Computed values

1. (11-20) hexagonal As1 Ca1 Pt1 surface (P-6m2, No. 187), 8.4 Å film: LDA DOS near E<sub>F</sub> (about ±0.2 eV) 0.519 states/eV per atom
2. tetragonal La2 Sb1 (I4/mmm, No. 139): r2SCAN DOS near E<sub>F</sub> (about ±0.2 eV) 1.250 states/eV per atom
3. Pt2Pd3Zn2, (100) film, about 13 Å thick (on the ordered crystal's own axes), with Cu for the outermost Pd: r2SCAN DOS near E<sub>F</sub> (about ±0.2 eV) 0.496 states/eV per atom
4. ZrNb2Te6 (C2/m), sheet, 1 layer: HSEsol (remark: doubtful: the cells may differ in a second way, such as a distortion that only some of them made, so their differences needn't come from the stated change) DOS near E<sub>F</sub> (about ±0.2 eV) 0.567 states/eV per atom
5. (100) monoclinic Ag4 Pd1 Sn1 surface (C2/m, No. 12), 8.6 Å film: PBEsol DOS near E<sub>F</sub> (about ±0.2 eV) 0.239 states/eV per atom
6. CoRuP2 (P21/m), (001) surface, 5.8 Å film: PBEsol (remark: doubtful) DOS near E<sub>F</sub> (about ±0.2 eV) 0.753 states/eV per atom
7. monoclinic Se4 Sn1 Ta1 (C2/m, No. 12), atomically thin sheet, 2 layers: rVV10 DOS near E<sub>F</sub> (about ±0.2 eV) 0.428 states/eV per atom
8. Ti4N5 (I4/m), (100) surface, 9.9 Å film: HSE06 DOS near E<sub>F</sub> (about ±0.2 eV) 0.128 states/eV per atom